| Compound | Symmetry | System | Method | Half the trace of the surface stress tensor (tensile positive) [N/m] |
|---|---|---|---|---|
| CaPt2Al2 | I4/mmm | (103) surface plane, top layer Al, then Pt | r2SCAN | 0.9 |